Simulation summary

formula & symmetry & case & method & remark & formation enthalpy [eV per atom] \\
\hline
orthorhombic CeY$_{2}$Cd$_{9}$ & Immm, no. 71 & - & r2SCAN & doubtful: it includes the strain energy of another functional's geometry & -0.30 \\
Ca9In4 & I4/m & - & r2SCAN & - & -0.42 \\
triclinic CaMgP$_{2}$Te$_{5}$Se & P1, no. 1 & - & r²SCAN+D3(BJ) & - & -0.58 \\
Cu3Al4 & R-3m & - & optPBE-vdW & doubtful: it includes the strain energy of another functional's geometry & -0.10 \\
monoclinic Fr$_{5}$Br$_{2}$I$_{3}$ & C2/m, no. 12 & - & PBEsol & - & -1.69 \\
triclinic TaNb$_{2}$Mo$_{3}$Co$_{15}$Pt$_{3}$ & P1, no. 1 & - & r2SCAN & doubtful & -0.08 \\
rhombohedral NiCuAl$_{2}$ & R3m, no. 160 & - & PBEsol & - & -0.11 \\
AgCuGa2Te2Se2 & C2 & - & HSE06 & - & -0.49 \\
Cs2MoOCl5 & I4mm & - & LDA & doubtful: it includes the strain energy of another functional's geometry & -1.94 \\
orthorhombic CrIrCo$_{2}$ & Cmcm, no. 63 & - & N12 & doubtful: it includes the strain energy of another functional's geometry & -0.13 \\
V3CrPt12 & Im-3m & - & r2SCAN & - & -0.49 \\
Ca5ZnO6 & C2/m & - & PBEsol & - & -2.73 \\
tetragonal Sc$_{5}$IrPt$_{4}$ & P4/mmm, no. 123 & - & r2SCAN & - & -1.29 \\
orthorhombic Fe$_{4}$RuCoAl$_{6}$ & Cmmm, no. 65 & - & PET-OMat-S (machine-learned potential) & - & -0.43 \\
triclinic SnAu$_{2}$F$_{8}$ & P$\bar{1}$, no. 2 & atomically thin sheet, layer number N = 1 & rVV10 & - & -1.57 \\
monoclinic LiTlHgTe$_{2}$ & C2/m, no. 12 & - & r2SCAN & - & -0.53 \\
monoclinic Ca$_{5}$MgS$_{6}$ & C2/m, no. 12 & - & r2SCAN & - & -2.30 \\
Hf4Ta3MoNb4 & I4mm & - & TM & doubtful: it includes the strain energy of another functional's geometry & 0.05 \\
WRu2Pt & Cmcm & - & PBEsol & - & -0.25 \\
monoclinic Ge$_{2}$BiSb$_{3}$Te$_{8}$ & Cm, no. 8 & - & rev-vdW-DF2 & - & -0.12 \\
trigonal MgLaCu$_{2}$Ga$_{2}$ & P$\bar{3}$m1, no. 164 & - & MACE-MPA-0 (machine-learned potential) & - & -0.40 \\
tetragonal Ti$_{3}$Pt$_{4}$Bi$_{4}$ & I$\bar{4}$2m, no. 121 & - & SevenNet-0+D3(BJ) (machine-learned potential) & - & -0.47 \\
W4Mo4Cr & Fmmm & - & r2SCAN & - & 0.07 \\
tetragonal Pd$_{6}$ZnSi & I4/mmm, no. 139 & - & r²SCAN+rVV10 & doubtful: it includes the strain energy of another functional's geometry & -0.41 \\
tetragonal SrCuCrAs$_{2}$ & I$\bar{4}$m2, no. 119 & - & r²SCAN+rVV10 & doubtful: it includes the strain energy of another functional's geometry & -0.67 \\
CaPdO3 & P6322 & - & optB88-vdW & doubtful: it includes the strain energy of another functional's geometry & -1.75 \\
triclinic CuInTeS & P1, no. 1 & - & PBEsol & - & -0.32 \\
tetragonal Mn$_{3}$Co$_{5}$Ni$_{2}$ & P4/mmm, no. 123 & - & PBEsol & not the ground state; doubtful & 0.04 \\
Sr4Au4BiSb & P4/m & - & SOGGA & - & -0.68 \\
triclinic PtTeSeS$_{3}$ & P$\bar{1}$, no. 2 & - & r²SCAN+rVV10 & - & -0.18 \\
MgHgZn2TeSe3 & Cm & - & PET-OMat-S+D3(BJ) (machine-learned potential) & - & -0.59 \\
cubic K$_{7}$LiO$_{4}$ & P$\bar{4}$3m, no. 215 & - & MACE-MPA-0 (machine-learned potential) & - & -1.09 \\